Simulation summary

[revTPSS] hafnium niobium nitride HfNb2N3 (P2/m, no. 10), at 15 GPa: density of states within about 0.4 eV of the Fermi level = 0.382 states/eV per atom